{"formula": "MgNi2P2", "sg": "I4/mmm", "xc": "LDA", "near-Fermi-level density of states (DOS, window half-width ≈ 0.2 eV) [states/eV per atom]": 0.419}